Computed values

Within TM, YAu2Ge2 in I4/mmm is found to have a near-Fermi-level density of states (DOS, window half-width ≈ 0.2 eV) of 0.244 states/eV per atom.
Within r2SCAN+SOC, CsRbAlGaS$_{4}$ in C2, no. 5 is found to have an E$_{form}$ of -1.40 eV atom⁻¹.
Cu$_{3}$InC in Pm$\bar{3}$m, no. 221 (fixed Ni$_{3}$InC cell) was studied in HSE06, where its computed E$_{g}$ equals 0.00 eV.
Within HISS, Na$_{2}$NiZnO$_{4}$ in P2/m, no. 10 (ε_[100] = +1.2%, uniaxial) is found to have a mean atomic volume of 9.9 Å3/atom.
Within LDA, TaNbSi$_{3}$C$_{5}$ in P3m1, no. 156 (at a pressure of 3 GPa) (remark: doubtful: the average over energy may be far from the value at the Fermi level itself, and can even change the other way) is found to have a near-Fermi-level density of states (DOS, window half-width ≈ 0.2 eV) of 0.355 states/eV per atom.
O4PbPt in I4_1md (same cell size and shape as SnPtO4) was studied in DSH, where its computed E$_{g}$ equals 3.04 eV.
Within AM05, InGa$_{2}$P$_{3}$ in C222$_{1}$, no. 20 (fixed InGa$_{2}$As$_{3}$ cell) is found to have a computed E$_{g}$ of 0.58 eV.
In3Y2SbTe6 in Cm was studied in PBEsol, where its Hill shear modulus equals 16.58 GPa, its VRH-averaged elastic modulus E equals 42.45 GPa, its frequency of the highest optical mode at Γ in the computed cell equals 171.0 cm⁻¹, its mixing energy relative to InYTe$_{2}$ and InSbTe$_{2}$ in the R3m structure equals 9.818 meV/atom, its Poisson's ratio ν$_{H}$ in the Hill approximation equals 0.281 and its polycrystalline P-wave velocity equals 3.004 km/s.